First-principles data

According to B3LYP-D4/C-PCM with no outer waters, [Zr(H$_3$SiO$_4$)$_2$(OH)$_3$(H$_2$O)]⁻(aq) (distorted octahedral, singlet, ligand bound by 2 O, protonated at O ×6; ligand, in any protonation state: silicate) has a minimum bond distance r(Zr–O_lig) of 2.105 Å, a longest Zr–O(ligand) bond length of 2.163 Å, a minimum Zr–OH bond distance of 2.011 Å, a longest Zr–OH bond of 2.100 Å and a distance between zirconium and the coordinated water oxygen of 2.404 Å.